| Crystal | Space group | Theory | Result |
|---|---|---|---|
| monoclinic Cu3O2AsF6 | C2/m, no. 12 | r2SCAN+U+rVV10 | nearest-neighbour As–F distance 1.74 Å; nearest-neighbour Cu–O distance 1.80 Å |
| triclinic W2CuGdO8 | P-1, no. 2 | r²SCAN | nearest-neighbour W–O distance 1.75 Å; nearest-neighbour Cu–O distance 1.94 Å; nearest-neighbour Gd–O distance 2.29 Å |
| Sr3Fe3N5 | P-1 | r²SCAN | nearest-neighbour Fe–N distance 1.87 Å; nearest-neighbour Sr–N distance 2.49 Å |
| SrAu6Al | R-3m | r²SCAN | nearest-neighbour Au–Al distance 2.53 Å; nearest-neighbour Sr–Au distance 3.30 Å |
| tetragonal Ta2AcRb2O7 | I4/mmm, no. 139 | r²SCAN | nearest-neighbour Ta–O distance 1.85 Å; nearest-neighbour Ac–O distance 2.74 Å; nearest-neighbour Rb–O distance 2.89 Å |
| CsKFe2S4 | C2 | r2SCAN+rVV10 | nearest-neighbour Fe–S distance 2.22 Å; nearest-neighbour K–S distance 3.42 Å; nearest-neighbour Cs–S distance 3.47 Å |
| cubic Cr4ZnSe8 | F-43m, no. 216 | r²SCAN | nearest-neighbour Zn–Se distance 2.41 Å; nearest-neighbour Cr–Se distance 2.48 Å |
| triclinic C16H20Cu2MgN2O22 | P-1, no. 2 | r2SCAN+rVV10 | nearest-neighbour H–O distance 0.97 Å; nearest-neighbour H–C distance 1.08 Å; nearest-neighbour N–O distance 1.23 Å; nearest-neighbour C–O distance 1.25 Å; shortest C–C distance 1.38 Å; nearest-neighbour Cu–O distance 1.88 Å |
| tetragonal PdRhSr2N | P4/mmm, no. 123 | r²SCAN | nearest-neighbour Rh–N distance 1.87 Å; nearest-neighbour Sr–N distance 2.68 Å; nearest-neighbour Sr–Pd distance 3.27 Å |
| orthorhombic Rh2VTi3 | Cmmm, no. 65 | r²SCAN | nearest-neighbour Ti–V distance 2.65 Å; nearest-neighbour Ti–Rh distance 2.68 Å |
| Na2CuMnCl6 | P1 | r2SCAN+U | nearest-neighbour Cu–Cl distance 2.31 Å; nearest-neighbour Mn–Cl distance 2.42 Å; nearest-neighbour Na–Cl distance 2.69 Å |
| Nb5Si4 | P41212 | r²SCAN | shortest Si–Si distance 2.44 Å; nearest-neighbour Nb–Si distance 2.49 Å |
| TaCu3Zn2 | P4/mmm | r²SCAN | nearest-neighbour Cu–Zn distance 2.52 Å; nearest-neighbour Ta–Cu distance 2.73 Å |
| orthorhombic Sc2MgSe3 | Immm, no. 71 | r²SCAN | nearest-neighbour Mg–Se distance 2.69 Å; nearest-neighbour Sc–Se distance 2.73 Å |
| Hf4InSn | Cmmm | r²SCAN | shortest Hf–Hf distance 3.08 Å; nearest-neighbour In–Sn distance 3.11 Å |
| orthorhombic Pd2SrP4 | Fddd, no. 70 | r²SCAN | shortest P–P distance 2.21 Å; nearest-neighbour Pd–P distance 2.38 Å; nearest-neighbour Sr–P distance 3.20 Å |